Task: estimate the r2SCAN result for N6Re3Zn in #193.
Answer: density ρ 10.51 g/cm³, decomposition energy ΔEd (compound minus competing phases) 53 meV per atom, cohesive energy Ec 5.31 eV/atom and density of states at the Fermi level 0.16 per eV per atom

Q: What does r²SCAN+rVV10 give for Ba3Bi2N2Sr3 in #194?
A: The E_f is -1.1 eV/atom.